First-principles data

At the r²SCAN+D3(BJ) level, Ru2MoZr3Si3 [No. 38] shows a density of states within about 0.2 eV of the Fermi level of 0.315 states/eV per atom. According to PBEsol+D3, Ba2Zn2SiSn [No. 187] has a density of states within about 0.2 eV of the Fermi level of 0.337 states/eV per atom. At the HSEsol level, CrVMoNbC2 [No. 99] shows a density of states within about 0.2 eV of the Fermi level of 0.412 states/eV per atom, a shear modulus (Hill average) of 187.5 GPa, a Young's modulus (Hill average) of 466.3 GPa, an elastic constant C11 of 542.8 GPa, an elastic constant C12 of 239.6 GPa and an elastic constant C13 of 152.2 GPa. At the DFT-r2SCAN level, CuAl3 [P2/c] shows a density of states within about 0.2 eV of the Fermi level of 0.328 states/eV per atom. At the DFT-HSE06 level, TaMo5 [Cmmm] (at 10 GPa) shows a density of states within about 0.2 eV of the Fermi level of 0.412 states/eV per atom. According to LDA (VWN), FeWV2Ta2 [No. 99] has a density of states within about 0.2 eV of the Fermi level of 0.734 states/eV per atom, a spin polarisation near the Fermi level of 10.33 % and a largest spin moment on one atom of 0.653 μB. At the r²SCAN+SOC level, La2Ge2Se [R-3m] (at 8 GPa) shows a density of states within about 0.2 eV of the Fermi level of 0.317 states/eV per atom. At the r²SCAN+D3(BJ)-ATM level, WTa3 [No. 71] shows a density of states within about 0.2 eV of the Fermi level of 0.876 states/eV per atom and a mean Fermi velocity of 5.229 10⁵ m/s. At the optB88-vdW level, Y4CNO2 [I4/mmm] shows a density of states within about 0.2 eV of the Fermi level of 0.187 states/eV per atom. According to DFT (LDA), Ti3S4Se2 [No. 156] has a density of states within about 0.2 eV of the Fermi level of 0.247 states/eV per atom. At the DFT-r2SCAN level, NiLa2Sb [No. 38] (lattice parameters set to Sc2NiSb values) shows a density of states within about 0.2 eV of the Fermi level of 0.677 states/eV per atom and a mean Fermi velocity of 3.889 10⁵ m/s. According to DFT-r2SCAN, PdNiGe [P4/nmm] has a density of states within about 0.2 eV of the Fermi level of 0.161 states/eV per atom, a Drude plasma energy (mean over directions) of 3.405 eV, a Drude plasma energy (in the basal plane) of 3.470 eV, a Drude plasma energy (along c) of 3.271 eV, a resistivity times mean free path, ρλ (mean over directions) of 27.48 10⁻¹⁶ Ω m² and a resistivity times mean free path, ρλ (in the basal plane) of 25.75 10⁻¹⁶ Ω m². According to DFT-PBEsol, MoTi2B2 [No. 127] has a density of states within about 0.2 eV of the Fermi level of 0.500 states/eV per atom, a shear modulus (Hill average) of 163.2 GPa, a Young's modulus (Hill average) of 397.1 GPa, an elastic constant C11 of 475.1 GPa, an elastic constant C12 of 129.2 GPa and an elastic constant C13 of 125.3 GPa. According to DFT-r2SCAN, Ti4Al3 [P6/mmm] has a density of states within about 0.2 eV of the Fermi level of 0.532 states/eV per atom. At the WC level, MoZrTa2P4 [No. 25] (lattice parameters set to Ta2NbMoP4 values) shows a density of states within about 0.2 eV of the Fermi level of 0.267 states/eV per atom. At the TM level, Mo2Ta3Nb4 [No. 164] (remark: doubtful) shows a density of states within about 0.2 eV of the Fermi level of 1.040 states/eV per atom. According to DFT-PBEsol, Ga2Zn2YSr [No. 164] has a density of states within about 0.2 eV of the Fermi level of 0.390 states/eV per atom, a shear modulus (Hill average) of 41.84 GPa, a Young's modulus (Hill average) of 100.9 GPa, an elastic constant C11 of 145.6 GPa, an elastic constant C12 of 24.51 GPa and an elastic constant C13 of 29.93 GPa. At the r²SCAN+rVV10 level, ZrTiSe2Te2 [P3m1] (+0.5% uniaxial strain along [11-20]) shows a density of states within about 0.2 eV of the Fermi level of 0.275 states/eV per atom. According to DFT-PBEsol, TiTa2Si2C5 [No. 156] (-1.5% biaxial strain parallel to (11-20)) has a density of states within about 0.2 eV of the Fermi level of 0.316 states/eV per atom, an energy relative to the unstrained cell of 6.566 meV/atom and a mean in-plane stress, positive in tension of -5.696 GPa. At the rMS-RPBEl level, PdPt6Ti [No. 123] (P = 5 GPa) shows a density of states within about 0.2 eV of the Fermi level of 0.870 states/eV per atom. At the DFT-r2SCAN level, LaTaAs2 [R-3m] shows a density of states within about 0.2 eV of the Fermi level of 0.393 states/eV per atom, a mean Fermi velocity of 4.210 10⁵ m/s, a Drude plasma energy (mean over directions) of 3.072 eV, a Drude plasma energy (in the basal plane) of 3.269 eV, a Drude plasma energy (along c) of 2.636 eV and a resistivity times mean free path, ρλ (mean over directions) of 23.94 10⁻¹⁶ Ω m². According to DFT-HSE06, GaYH6 [No. 166] (lattice parameters set to YRhH6 values) has a density of states within about 0.2 eV of the Fermi level of 0.039 states/eV per atom. According to rev-vdW-DF2, MnTa5 [No. 123] has a density of states within about 0.2 eV of the Fermi level of 0.879 states/eV per atom. According to mTASK, CoPdO2 delafossite (ε_[1-100] = +0.75%, uniaxial) has a density of states within about 0.2 eV of the Fermi level of 0.112 states/eV per atom. According to DFT-PBEsol, ZnMgBa [No. 129] (lattice parameters set to BaMgAu values) (remark: doubtful: the average over energy may be far from the value at the Fermi level itself, and can even change the other way) has a density of states within about 0.2 eV of the Fermi level of 0.752 states/eV per atom. According to MS2, ZnLa2 [C2/c] has a density of states within about 0.2 eV of the Fermi level of 1.169 states/eV per atom. According to optB88-vdW, Ga2InB2Sb5 [No. 160] has a density of states within about 0.2 eV of the Fermi level of 0.101 states/eV per atom. At the DFT-r2SCAN level, Ti3C2N [No. 139] (lattice parameters set to Zr3C2N values) shows a density of states within about 0.2 eV of the Fermi level of 0.350 states/eV per atom, a Drude plasma energy (mean over directions) of 4.352 eV, a Drude plasma energy (in the basal plane) of 4.353 eV, a Drude plasma energy (along c) of 4.350 eV, a resistivity times mean free path, ρλ (mean over directions) of 13.89 10⁻¹⁶ Ω m² and a resistivity times mean free path, ρλ (in the basal plane) of 13.79 10⁻¹⁶ Ω m². At the DFT-PBEsol level, Mo3Ni [Pm-3n] shows a density of states within about 0.2 eV of the Fermi level of 1.047 states/eV per atom, a shear modulus (Hill average) of 115.9 GPa, a Young's modulus (Hill average) of 304.3 GPa, an elastic constant C11 of 511.6 GPa, an elastic constant C12 of 150.1 GPa and an elastic constant C44 of 85.42 GPa. At the DFT-r2SCAN level, Ga2Al2N3P [P3m1] (+1.6% biaxial strain in the (0001) plane) shows a density of states within about 0.2 eV of the Fermi level of 0.033 states/eV per atom, an energy relative to the unstrained cell of 6.534 meV/atom and a mean in-plane stress, positive in tension of 5.024 GPa. According to DFT-r2SCAN, Al4CuMo3 [No. 123] has a density of states within about 0.2 eV of the Fermi level of 0.542 states/eV per atom. According to SCAN, WSeTe [No. 12] has a density of states within about 0.2 eV of the Fermi level of 0.224 states/eV per atom.